bare (110)-oriented tantalum surface, surface Ta atom (bonded to 10 Ta, and to Cl of the adsorbate; level with the adsorbate-free surface's top heavy atom; one of 3 alike) beside intact adsorbed SiMe3Cl, coverage = 0.81/nm2 by r²SCAN+rVV10 (remark: at best metastable, as a reacted form is lower) → shortest Ta-Ta bond distance 2.77 Å, maximum Ta–Ta bond length 3.49 Å, length of the Ta-Cl bond to the adsorbed species 2.66 Å